First-principles data

transition-state theory on RPBE run on single Ti adatom on 3% biaxially tensile-strained Co(0001) (remark: not checked against measurements) finished: rate per path of hopping in the easiest direction (25 °C) = 1.5e+09 s⁻¹, rate per path of hopping in the easiest direction (100 °C) = 7.4e+09 s⁻¹, rate per path of hopping in the easiest direction (250 °C) = 4.5e+10 s⁻¹, rate per path of hopping in the easiest direction (400 °C) = 1.2e+11 s⁻¹
DD-r2SCAN run on 4H-SiC, vanadium at the silicon position neighboring gallium at the silicon position, ground-state configuration in each charge state (remark: not checked against measurements) finished: relaxation volume (charge -1, Fermi level at the valence band top) = 8.3 Å³, relaxation volume (charge -1, Fermi level at the conduction band bottom) = 7.8 Å³, slope of the formation energy with tensile biaxial strain in the (001) plane (charge -1, Fermi level at the valence band top) = -227 meV/%, slope of the formation energy with tensile strain under uniaxial stress along [100] (charge -1, Fermi level at the valence band top, minimum over orientations) = -96 meV/%, slope of the formation energy with tensile strain under uniaxial stress along [100] (charge -1, Fermi level at the valence band top, maximum over orientations) = -81 meV/%